Simulation summary

Crystal & Symmetry & Case & Theory & Polycrystalline shear wave velocity [km/s] & Debye temperature from elastic wave velocities [K] & observed \\
\hline
Ca₄TeSe₃ & Pm3̄m & - & PET-OMAD-S (machine-learned potential) & 2.714 & 299.1 & - \\
Cu₂IBr & P4̄m2 & - & DFT (PBEsol) & 1.595 & 185.4 & - \\
Li₅Mg₃ & Cmmm & - & DFT (PBE) & 3.113 & 379.8 & - \\
Pt₃Au & Pm3̄m & - & DFT (PBEsol) & 1.741 & 235.1 & - \\
ZrV₂B₆ & R3̄m & - & PET-OMAD-S (machine-learned potential) & 6.185 & 989.6 & - \\
B₂PSb & R3m & +3% biaxial strain parallel to (0001) & DFT (PBEsol) & 4.612 & 605.4 & - \\
SrGaSiH & P3m1 & +1.2% biaxial strain in the (0001) plane & DFT (PBEsol) & 3.221 & 400.4 & - \\
BaSrAl₈ & Cmmm & - & DFT (PBEsol) & 2.927 & 344.8 & - \\
Rb₄Br₃Cl & Pm3̄m & - & PET-OMAD-S (machine-learned potential) & 1.496 & 146.5 & - \\
HfNb3C4 & Pm-3m & - & PET-OMAD-S (machine-learned potential) & 4.049 & 597.1 & - \\
BeZnSe₂ & R3m & +0.5% biaxial strain parallel to (0001) & DFT (PBEsol) & 2.752 & 337.5 & - \\
zinc-blende GaAs & F-43m & +2.4% uniaxial strain along [110] & DFT (PBEsol) & 2.844 & 330.0 & unstrained GaAs (F-43m): transverse speed of sound 3.35 km/s (300 K); unstrained GaAs (zinc blende, F-43m): Debye temperature 360 K (calorimetric) \\
TaMo₂B₆ & R3̄m & - & DFT (PBEsol) & 4.423 & 709.3 & - \\
Al₂PAs & P4̄m2 & +3% biaxial strain parallel to (001) & DFT (PBEsol) & 3.737 & 439.6 & - \\
Mg₆BiAs₃ & Cm & - & PET-OMAD-S (machine-learned potential) & 2.108 & 247.6 & - \\
GaBAs₂ & P4̄m2 & uniaxial strain ε = -2.4% along [110] & DFT (PBEsol) & 3.532 & 446.9 & - \\
ScTi₃Ru₄ & Im3̄m & - & PET-OMAD-S (machine-learned potential) & 3.255 & 444.0 & - \\
BeZn3S4 & P-43m & - & PET-OMAD-S (machine-learned potential) & 3.210 & 407.7 & - \\
In₂SbP & P4̄m2 & - & DFT (PBEsol) & 2.124 & 227.8 & - \\
NaMg5 & P-62m & - & PET-OMAD-S (machine-learned potential) & 3.091 & 356.1 & - \\
La₄PSe₃ & Pm3̄m & - & PET-OMAD-S (machine-learned potential) & 1.851 & 206.5 & - \\
Ba4Te3S & Pm-3m & - & DFT (PBEsol) & 1.955 & 189.9 & - \\
Ge₂SiC & P4̄m2 & uniaxial strain ε = -3% along [001] & DFT (PBEsol) & 3.950 & 516.7 & - \\
GaAl2SbAs2 & I-4m2 & - & DFT (PBEsol) & 2.845 & 322.5 & - \\